Simulation summary

According to HISS, Ga substituting for In (site 2 of 3) in Pt3In2 [P63/mmc] (1 in 16) has a DOS within ~0.4 eV of EF of 0.142 states/eV per atom.

According to DFT (r2SCAN), a Ti dopant on a Cr site (Ti_Cr) in tetragonal Cr1 Ni6 Sn1 [P4/mmm] (1 in 4) has a DOS within ~0.4 eV of EF of 0.947 states/eV per atom, an electron spin polarization in an energy window around EF of 33.55 %, a total spin moment ms of the cell of 6.583 Bohr magnetons and a largest single-site spin moment (m_max) of 2.523 Bohr magnetons.

At the HSE12s level, W substituting for Sc (next to 3 C) in Sc3GaCN [P-3m1] (1 in 18) shows a DOS within ~0.4 eV of EF of 0.217 states/eV per atom.

At the r²SCAN+rVV10 level, a substitutional Pd atom (Pd_Ti) in alpha-Ti (1 in 36) shows a DOS within ~0.4 eV of EF of 1.144 states/eV per atom.